{"formula": "molybdenum sulfide (MoS₂)", "case": "two-dimensional crystal, -1% uniaxial strain along a shortest lattice vector", "xc": "PBE+SOC", "electron affinity [eV]": 4.25}
{"formula": "TiSi₇C₈", "sg": "P3m1", "xc": "LDA", "ρ [g cm⁻³]": 3.366, "mean nearest-neighbour distance [Å]": 1.887, "a [Å]": 3.086, "cell parameter along the c axis [Å]": 20.37, "mean Ti-site bond distance (CN = 4) [Å]": 1.984}
{"formula": "InGa3Sb4", "sg": "I-42m", "case": "Fmm2 order", "xc": "PBEsol", "ΔE_f [eV atom⁻¹]": -0.10}
{"formula": "β-Si3N4", "sg": "P63/m", "case": "+1.6% uniaxial strain along [0001]", "xc": "PBE", "mean transverse strain ε_trans [%]": -0.287}
{"formula": "Gd₂SiWO₈", "sg": "I-4", "xc": "PBEsol", "maximum local spin moment [Bohr magnetons]": 6.788}
{"formula": "AlGaPSb", "sg": "P3m1", "case": "+2% biaxial strain in the (0001) plane", "xc": "PBEsol", "energy difference ΔE with respect to the unstrained lattice [meV atom⁻¹]": 7.397, "mean biaxial stress (tension positive) [GPa]": 2.513}
{"formula": "magnesium cadmium copper oxide (MgCdCuO₃)", "sg": "Cmcm", "xc": "WC", "remark": "doubtful", "density of electronic states g(E) within roughly 0.4 eV on either side of the Fermi level [states/eV per atom]": 0.330}
{"formula": "In5P3As2", "sg": "R3m", "xc": "GFN1-xTB (tight binding)", "V/N [Å^3/atom]": 27.1}